{"formula": "Ti(0001) with 0.8 Cl per nm² on its terrace", "case": "etch step *TiCl2 + *Cl → TiCl3(g) (the Ti is an adatom, and takes Cl from the terrace), 1.19 nm² cell", "xc": "r²SCAN+rVV10", "remark": "other bonds change too; r2SCAN+rVV10's magnetism here may be an artefact", "titanium-chlorine distance in the transition-state geometry, for the bond that forms [Å]": 3.10, "Ti–Cl separation at the saddle point (shortest of 3 bonds broken in the reaction) [Å]": 2.50, "length of the longest of 3 scissile Ti-Cl bonds in the transition-state geometry [Å]": 3.89, "lower bound on the imaginary frequency of the transition state [1/cm]": 68}
{"formula": "bare Mo(110)", "case": "reaction TiCl4 → TiCl2* + Cl* + Cl* (in which further bonds part too), 1.12 nm² cell", "xc": "r²SCAN+rVV10", "remark": "an unconfirmed saddle; the saddle may be that of another motion", "d_TS(Ti–Cl) of the bond cleaved in the reaction [Å]": 3.16, "lower bound on the imaginary frequency of the transition state [1/cm]": 33}
{"formula": "bare anatase TiO2(101)", "case": "etch step *TiCl3 + HCl(g) → *TiCl3-Cl + H (on 1 O) (HCl splitting its H-Cl bond; once the site has reacted with 3 HCl), 1.16 nm² cell", "xc": "r²SCAN+rVV10", "remark": "the saddle covers only a later part of the step; the saddle may be that of another motion", "titanium-chlorine distance in the transition-state geometry, for the bond that forms [Å]": 3.74, "r(Cl-H) at the TS, bond broken [Å]": 1.29, "lower bound on the imaginary frequency of the transition state [1/cm]": 249}
{"formula": "(0001) surface of β-Si3N4 terminated by NH2 (6.0 nm⁻²) and NH (6.0 nm⁻²)", "case": "etch step (*N)2(*NH)Ti(NH2) + HCl(g) → (*N)2(*NH)TiCl + NH3(g) (HCl replacing NH2; Ti in place of the reacting Si atom), 1.50 nm² slab model", "xc": "r²SCAN+rVV10", "remark": "the saddle covers only a later part of the step", "Ti-Cl distance at the transition state (a bond that the reaction forms) [Å]": 2.47, "N-H distance at the transition state (a bond that the reaction forms) [Å]": 1.02, "scissile Cl–H bond length in the transition structure [Å]": 2.84, "scissile Ti–N bond length in the transition structure [Å]": 2.78}